hydroxylated anatase TiO<sub>2</sub>(001) surface (4.7 terminal OH/nm²), surface Ti atom (bonded to 5 O, and to Cl of the adsorbate; 1.6 Å below the adsorbate-free surface's top heavy atom; one of 2 alike) beside intact adsorbed TiCl4, areal coverage of 0.78 per square nanometer by HSE06 ΔSCF on r²SCAN+rVV10 geometries (remark: its lab check passed, but had no case like this; the real surface's full reconstruction is left out; its calibration, in a metal, may not carry over; a bond of the surface opens; less sure for a transition metal in a compound) → binding energy E<sub>b</sub> of the titanium 2p3/2 level with respect to the vacuum level of the surface without adsorbates (calibrated to one measured line) 463.62 eV
adsorbate-free Ti (0001) facet, surface Ti atom (bonded to 9 Ti, and to N and C of the adsorbate; 0.3 Å above the adsorbate-free surface's top heavy atom) beside reacted SiMe3(NMe2) (split into C5H14NSi (on Ti) and H (on Ti)), areal coverage of 0.84 per square nanometer by RPBE ΔSCF on r²SCAN+rVV10 geometries (remark: its lab check passed, but had no case like this; other products may be lower) → Ti 2p3/2 binding energy (referenced to the Fermi level, calibrated to one measured line) 453.86 eV, Ti 2p3/2 relative binding energy (substrate line set to zero) 0.13 eV